Simulation summary

[PBE0-D3(BJ)] the gas-phase reaction TaF4(NiPr2) → TaF4(NHiPr) + propene (remark: not checked against measurements): ΔH_rxn at 298 K = 74.9 kJ mol⁻¹, ΔrS(298 K, 1 bar) = 188 J/(mol K)
[ωB97X-D3(BJ)] gas-phase reaction Si(CH3)3(N(CH3)2) + cyclo[CH2SiH2CH2SiH2] → Si(CH3)3(CH2SiH2CH2SiH2N(CH3)2), second reactant: a molecular model of a carbosilane ring of two Si; surface modeled: a low-k organosilicate: reaction entropy ΔS_r (298 K, 1 bar) = -166.9 J/(mol K), change in zero-point energy on reaction = 8.1 kJ mol⁻¹
[HSE06] an O vacancy in amorphous In-Ga-Zn oxide (In:Ga:Zn = 4:1:1), mean over 4 sites with 3 In + 1 Zn around the O site (remark: a learned potential made the glass; not checked against measurements): E_m,min for one vacancy hop, q = +2 = 0.49 eV
[transition-state theory on RPBE with r2SCAN+rVV10's prefactor] single Cu adatom on W(110) with Mg in a quarter of its top layer (remark: not checked against measurements; the added element's arrangement is assumed): hop frequency per pathway in the easiest direction at 25 °C = 4.7 s⁻¹, hop frequency per pathway in the easiest direction at 100 °C = 1200 s⁻¹, hop frequency per pathway in the easiest direction at 250 °C = 630000 s⁻¹, hop frequency per pathway in the easiest direction at 400 °C = 2e+07 s⁻¹
[ωB97X-D3(BJ)] gaseous Co(CO)(NO)(N2)⁻, doublet, anion of: carbonyl(dinitrogen)(nitrosyl)cobalt: Hirshfeld spin population on the nitrosyl ligand = 1.35, Hirshfeld spin population on the dinitrogen ligand = 0.25
[RPBE] cubic Al1 Rh1 (Pm3̄m), off-center substitutional C at the Rh site (remark: not checked against measurements): ΔE_f relative to the most stable C site (Rh-rich limit set by E_f = 0 for a native defect) = 0.92 eV, ΔE_f relative to the most stable C site (Al-rich limit set by E_f = 0 for a native defect) = 0.00 eV, defect formation energy relative to the lowest-energy C site, with chemical potentials halfway between their extremes = 0.00 eV
[RPBE at r2SCAN's lattice] beta-Si₃N₄, H–Ti defect pair (Hᵢ–Ti_{Si}), charge -1, Cs symmetry, local vibrational mode: the 2nd highest of 8: mode frequency (harmonic) = 1614 cm^-1
[r2SCAN with semicore states] In-Ga-Zn oxide (amorphous, 2:2:1 metal atomic ratio), O atom (bonded to 1 In and 2 Ga at 1.83 to 2.29 Å), defect-free, melt-quenched sample 8 (remark: such values missed their lab check; a learned potential made the glass): C_Q (e²qQ/h) of ¹⁷O = 5.33 MHz
[r2SCAN with semicore states] amorphous InGaZnO4 of low density (4.75 g/cm³), O atom (bonded to 1 In, 1 Ga and 1 Zn at 1.87 to 2.09 Å), defect-free, quenched sample 2 (remark: such values missed their lab check; a learned potential made the glass): C_Q (e²qQ/h) of ¹⁷O = 5.13 MHz
[LAK ΔSCF on r2SCAN geometries] amorphous In-Zn oxide (In:Zn = 1:1), In atom (with a share of the trapped electrons; neighbours O at 2.04, 2.42 and 2.43 Å; H at 2.35 Å; nearest metal In at 2.82 Å; 2.22 Å from the defect) at an O vacancy holding one H (charge -1; as H on metal; the missing O was bonded to 1 In and 3 Zn; nearest metals Zn at 1.8 Å, Zn at 2.1 Å, In at 2.2 Å, Zn at 2.4 Å and Zn at 3.3 Å) (remark: not checked against measurements; a learned potential made the glass; it may ionize in a larger cell; metals trap two of the electrons, and in HSE06 such forms are almost never as stable as charge +1; without the cell's charged background, about 0.2 eV higher per unit of positive charge): core-electron binding energy shift ΔCEBE of In 3d from the In mean in the defect-free film = -0.07 eV
[r2SCAN-D4//ωB97X-D3(BJ)] gas-phase dissociative ionization e⁻ + TiCpF2 → TiF2 + Cp⁺ + 2 e⁻ (remark: not checked against measurements): thermochemical threshold at 0 K = 12.30 eV
[one-shot HSE06 on r2SCAN+rVV10 orbitals and geometries] isolated slab of 8 cation layers cleaved from bulk α-Al₂O₃ (corundum, R3̄c) along the (011̄2) plane, indexed with a = 4.8 Å, b = 4.8 Å, c = 13.0 Å, coverage of 1 H₂O per 24 Å² on each surface (remark: this method missed its lab check; sensitive to the arrangement of H; the k-mesh can miss a band edge): average bulk-referenced IP of the two surfaces = 7.86 eV